First-principles data

r2SCAN meta-GGA predicts that Hf2ZrIr3 in Cmmm has a Hf-5d N(EF) per eV per Hf atom of 0.49, a Zr-4d N(EF) per eV per Zr atom of 0.96 and an Ir-5d N(EF) per eV per Ir atom of 0.45.